{"formula": "AgAlSSe", "sg": "Cc", "case": "(010) surface, 8.3 Å film", "xc": "GGA-PBE", "surface formation energy [J/m²]": 0.35}